Simulation summary

crystal; symmetry; system; method; remark; result
(0 0 1) rutile TiO2 surface; -; 5.9 Å thick layer; r²SCAN; -; "nearest-neighbor distance averaged over all atoms 1.797 angstrom; slab thickness d between the centres of the outermost atoms 4.661 angstrom; shortest interatomic distance d_min 1.776 angstrom"
Fe2Pd2Ni3Pt3; P1, no. 1; -; EAM (force field); -; "G_VRH 52.19 GPa; VRH Young's modulus 144.2 GPa; maximum zone-centre phonon frequency ω_max of the modelled cell 252.5 cm-1; formation energy referenced to the P-1 phases of FePdNi3 and FePdPt3 -44.26 meV/atom; νH 0.382; polycrystalline longitudinal sound velocity 4.397 km s⁻¹"
matlockite-type BaFI; -; -; PBEsol+D3; -; E_f -3.29 eV atom⁻¹
In3Ga2Te5; I4/mmm, no. 139; -; r²SCAN+SOC; -; average DOS within approximately ±0.2 eV of the Fermi level 0.410 states/eV per atom
Cs3PoSe; P-6, no. 174; As-on-Po substitution (site 2 of 2), substituted fraction x = 1/6; PBE0; doubtful; calculated largest gap near EF 1.914 eV
(0 0 1) Ca4PbTe5 surface; I4/mmm, no. 139; 15.8 Å thick layer; HSE06; -; calculated energy band gap 1.74 eV
Ca2Pt3Cu; R-3m, no. 166; -; SCAN+rVV10; -; average DOS within approximately ±0.4 eV of the Fermi level 0.493 states/eV per atom
(1 0 0) SrCuPtGe2 surface; I-4m2, no. 119; 12.9 Å thick layer; HSE06; -; work function 3.68 eV
Sc2NiGa; P4/mmm; -; LDA; -; average DOS within approximately ±0.4 eV of the Fermi level 0.670 states/eV per atom
Ta4Ru; I4/m; (100) surface, 10.8 Å film; mBEEF; -; average DOS within approximately ±0.2 eV of the Fermi level 0.697 states/eV per atom
HfZrSn2Se8; P-3m1, no. 164; I-on-Se substitution (site 2 of 4), substituted fraction x = 1/24; B1WC; doubtful; "calculated largest gap near EF 0.452 eV; total spin moment ms of the cell 0.500 μB; maximum spin magnetic moment on a single atom 0.045 μB"
CaLa2Se4; P2/m, no. 10; Na-on-Ca substitution, substituted fraction x = 1/4; PBEsol; -; ΔE_sub 2.80 eV
HfVZrCrN4; Pmm2, no. 25; -; r²SCAN+rVV10; -; total magnetic moment per atom 0.58 μB/atom
(0 1 0) Pb7S5Se2 surface; P-1, no. 2; 8.5 Å thick layer; SG4; -; ionization energy 4.29 eV
BaSrMn2O5; P4/mmm, no. 123; Zn-on-Mn substitution, substituted fraction x = 1/8; PBEsol; not the ground state; ΔE_sub 0.43 eV
(1 0 0) BaGaAl surface; P4/nmm, no. 129; 8.9 Å thick layer; r²SCAN; -; "nearest-neighbor distance averaged over all atoms 2.917 angstrom; slab thickness d between the centres of the outermost atoms 7.152 angstrom; shortest interatomic distance d_min 2.675 angstrom"
Y3Co; Pnma, no. 62; -; PBEsol; -; V/N 24.7 Å³ per atom
Zr3Ti3Ge2Si; P-62m, no. 189; -; PBEsol; -; E_f -0.85 eV atom⁻¹
Mn3O4; I41/a, no. 88; neutral O monovacancy, 28-site supercell; AM05; -; "total spin moment ms of the cell 12 μB; maximum spin magnetic moment on a single atom 4.525 μB"
V4MoCr3; Pmmm, no. 47; Mn-on-Cr substitution (14-fold site), substituted fraction x = 1/12; HSE06; -; ΔE_sub 0.08 eV
Th3P4-type Pa3As4; -; -; r²SCAN+D3(BJ)-ATM; -; average DOS within approximately ±0.4 eV of the Fermi level 1.624 states/eV per atom
Cd4Hg4S5Te3; Pm, no. 6; Zn-on-Cd substitution (site 1 of 4), substituted fraction x = 1/8; HSE06; -; calculated electronic gap between occupied and empty levels 0.021 eV
Pt4ZnAl3; I4/mmm; (100) surface, 4.0 Å film; HSE06; doubtful: it includes the strain energy of another functional's geometry; surface energy σ 1.61 J m⁻²
La2Au3GaAl4; C222, no. 21; -; AM05; -; average DOS within approximately ±0.4 eV of the Fermi level 0.453 states/eV per atom